First-principles data

| compound | space group | system | theory | remark | result |
|---|---|---|---|---|---|
| ordered HfS1.5Se0.5 | Cm | - | r²SCAN+D3(BJ)+SOC | - | formation energy -1.80 eV atom⁻¹ |
| GeCrTe3 | - | isolated sheet | GGA-PBE | - | unit-cell edge length a 6.900 Å; separation of the outermost nuclei along the surface normal 3.437 Å |
| 2H-molybdenum disulfide | - | molybdenum-site scandium, 1 in 8 | GGA-PBEsol | doubtful: it includes the strain energy of another functional's geometry | ΔE_sub 0.77 eV |
| ordered MoSi0.5Ge1.5 | Pmc21 | - | optB86b-vdW | - | DOS within ~0.4 eV of E_F 0.131 states/eV per atom |
| lithium aluminate (001) surface | P41212 | 6.3 Å film | rigid-ion Morse (force field) | - | surface formation energy 1.98 J/m2 |
| Cs2AgInCl6 double perovskite | Fm-3m | - | PBE+D3(BJ) | doubtful: the result may have an error that comes from the set-up or the analysis | calculated largest eigenvalue gap in the neighborhood of the Fermi level 0.924 eV |
| wurtzite BP | P63mc | (11-20) surface, 8.0 Å film | PBE+D4 | - | ionization potential 5.76 eV |
| tungstenite (tungsten disulfide) | P63/mmc | isolated sheet, 5 layers | rev-vdW-DF2 | - | cleavage energy 0.39 J/m2 |